formula & space group & case & functional & theoretical band-gap energy [eV] \\
\hline
TiMo$_4$ intermetallic & C2/m, #12 & - & optB88-vdW & 0.0 \\
Sn7C7Si2 & P3m1 & - & hybrid DFT (HSE06) & 0.0 \\
Y2Zn2Cu & C2/m & on the lattice of La2Zn2Cu & HISS & 0.0 \\
Ru$_3$Co$_2$Al$_5$ intermetallic & R$\bar{3}$m, #166 & at 6 GPa & LAK & 0.0 \\